Simulation summary

| compound | symmetry | functional | Eg,dir − Eg (HSE06+SOC) [eV] | decrease in the HSE06 bandgap on including SOC [eV] |
|---|---|---|---|---|
| GaAlSb2 | P-4m2 | HSE06 with spin-orbit coupling | 0.17 | 0.23 |
| zinc-blende indium arsenide | - | HSE06 with spin-orbit coupling | 0.00 | 0.13 |
| InSe2 | C2/m | HSE06 with spin-orbit coupling | 0.33 | 0.00 |
| triclinic Li₂Se₂ (lithium diselenide) | P1̄ | HSE06 with spin-orbit coupling | 0.18 | 0.02 |